r2SCAN+rVV10 predicts that a V_Bi^{0} center in NaLiBi in Pmmn has a change in total cell magnetization due to one vacancy of 0.00 μB.

r²SCAN gives Fe6Ga2Al in P-3m1 a volume of 12.4 Å^3/atom.

r2SCAN+rVV10 predicts that Cs3As2Br9 in P-3m1 has a K_0 of 17 GPa.

r²SCAN predicts that MnAl2Ge in Cmcm has a magnetic moment per atom of 0.00 μ_B/atom.

r²SCAN gives a V_S^{0} center in K2PdS2 in Immm a change in total cell magnetization due to one vacancy of 0.00 μB.

r2SCAN+rVV10 predicts that InSn2S4 in P21/m has a volume of 22.6 Å^3/atom.

r2SCAN+rVV10 predicts that a (0001)-oriented surface of Pt2InTe3 in P-3m1 has a surface energy of 0.34 J/m².

r²SCAN gives an Al_i center in CoNi7Si8 in P-1 (remark: with one Ni atom pushed out of its site) an excess volume of the cell with one added Al atom over the pristine cell of 18.6 Å^3.

r²SCAN predicts that Pd7In3 in C2/m has a theoretical density of 11.11 g/cm3, an energy above the convex hull of competing phases of 2 meV per atom, an energy of cohesion of 4.13 eV/atom and a D(E_F) of 0.28 per eV per atom.

r²SCAN predicts that a (10-14)-oriented surface of BaCu2GeS4 in P3121 has a surface energy of 0.56 J/m².

r²SCAN gives a (001)-oriented surface of triclinic KGdMo2O8 an ionization potential of 6.04 eV.

r2SCAN, from the elastic constants gives inverse spinel MgGa2O4 in Imma a polycrystalline longitudinal sound velocity of 7.87 km/s, a polycrystalline shear wave velocity v_s of 4.35 km/s and a Debye characteristic temperature from elastic data of 663 K.

the study of doping limits (r2SCAN, against HSE06's band edges) predicts that ZnAl2GeN4 in Pmn21 has a p-type doping limit above the VBM of 2.08 eV and an n-type Fermi-level pinning position below the conduction band edge of 1.404 eV.

HSE06 predicts that Ba17HgCr12S36 in P1 has a theoretical band gap of 1.70 eV.

r²SCAN gives a Fe_i center in ZrTi4N6 in Cmcm a Fe binding energy (one added atom) of -1.59 eV, an excess volume of the cell with one added Fe atom over the pristine cell of 9.3 Å^3 and a net cell magnetic moment change ΔM for one added Fe atom of 1.95 μB.

r²SCAN predicts that Cr3IrN in Pm-3m has a magnetic moment per atom of 0.34 μ_B/atom.

r2SCAN+rVV10 predicts that Rb2NaSbSe4 in I-42m has a volume of 31.3 Å^3/atom.

r²SCAN predicts that HeSr6Pt21Ga36 in P-6 (no spin) has an enthalpy of formation of -0.71 eV/atom.

r²SCAN gives a (110)-oriented surface of ordered Ba0.5Sr0.5TiO3 in P4/mmm a surface energy of 1.25 J/m².

r2SCAN+rVV10 predicts that V2P4S13 in P-1 has a K_0 of 18 GPa.

r2SCAN+U predicts that orthorhombic CaTiO3 in Pnma has a theoretical minimum vertical gap between the valence and conduction bands of 3.00 eV. Measurements on CaTiO3 (Pnma) find a smallest direct gap of 3.5 eV (orthorhombic perovskite, Gamma-Gamma, approximate).

r2SCAN+rVV10 gives a (01-15)-oriented surface of Ba2MgB6O12 in R-3 an EA (semi-local DFT) of 0.70 eV and a semilocal ionisation potential IP = E_vac − E_V of 6.85 eV.

r²SCAN predicts that Y2Rh2In in Immm has a modulus of elasticity in shear of 34 GPa and a Young modulus of 92 GPa.

r²SCAN gives PtIr7N16 in P1 a K_0 of 356 GPa.